Calculations on MgFe2SiP (I4mm) (using the CdFe2SiP cell parameters) with r²SCAN yield a frequency of the lowest Γ-point optical mode (negative values denote imaginary frequencies) of 172.1 1/cm. Calculations on Cu2Al (C2/m) with GGA-PBEsol yield a frequency of the lowest Γ-point optical mode (negative values denote imaginary frequencies) of 106.5 1/cm. Calculations on BaO2 (Cmcm) (-2.4% uniaxial strain along [010]) with GAM yield a frequency of the lowest Γ-point optical mode (negative values denote imaginary frequencies) of 90.78 1/cm, a mean high-frequency relative permittivity of 3.027 and an isotropically averaged refractive index n(λ → ∞) of 1.740. As measured, unstrained BaO2 (I4/mmm) has a refractive index of 1.85 (at 589 nm, greatest principal value). With MACE-MPA-0+D3(BJ) (machine-learned potential), we obtain for H2HgNCl (Pmma) (-1% strain applied along the [010] axis) a frequency of the lowest Γ-point optical mode (negative values denote imaginary frequencies) of 40.29 1/cm.